DFT results

At the Stillinger-Weber (force field) level, Cd4Hg2S4TeSe (space group P1, triclinic) (+4.5% isotropic strain within the (001) plane) (remark: without LO-TO splitting) shows a top optical phonon of 340 cm-1. At the AM05 level, ordered Cd0.5Hg0.5S (space group P-4m2, tetragonal) (at 8 GPa) (remark: without LO-TO splitting) shows a top optical phonon of 332 cm-1. According to r2SCAN+D3(BJ), C6H4ClNO2 (space group P1, triclinic) (at 3 GPa) (remark: without LO-TO splitting) has a top optical phonon of 3243 cm-1. At the PET-OMat-S (machine-learned potential) level, Cu2InSnSb2 (space group R3m) (remark: doubtful: it relaxed to a cell whose proportions differ from the given one's by over 8%; without LO-TO splitting) shows a top optical phonon of 131 cm-1. At the r2SCAN meta-GGA level, Ir2Ni (space group P-3m1, trigonal) (+2% strain along [11-20], no Poisson relaxation) (remark: without LO-TO splitting) shows a top optical phonon of 256 cm-1. According to DFT (PBEsol), Cd3AsBr3 (space group Pm, monoclinic) (remark: without LO-TO splitting) has a top optical phonon of 246 cm-1. According to r2SCAN meta-GGA, Sc6YInO12 (space group R-3, rhombohedral) (cell parameters taken from Sc6YGaO12) (remark: without LO-TO splitting) has a top optical phonon of 690 cm-1. At the DFT (PBEsol) level, Hf2CTe (space group R-3m, rhombohedral) (remark: without LO-TO splitting) shows a top optical phonon of 553 cm-1. According to DFT (PBEsol), KCaI2Br (space group P1) (remark: without LO-TO splitting) has a top optical phonon of 203 cm-1. At the SevenNet-l3i5 (machine-learned potential) level, VPbO2 (space group R-3m, rhombohedral) (remark: without LO-TO splitting) shows a top optical phonon of 475 cm-1. According to SevenNet-0 (machine-learned potential), PdNiGeSi (space group Pmc21, orthorhombic) (remark: doubtful: it relaxed to a cell whose proportions differ from the given one's by over 8%; without LO-TO splitting) has a top optical phonon of 341 cm-1. At the DFT (PBEsol) level, FrInTe2 (space group P63/mmc, hexagonal) (cell parameters taken from FrLuTe2) (remark: without LO-TO splitting) shows a top optical phonon of 158 cm-1.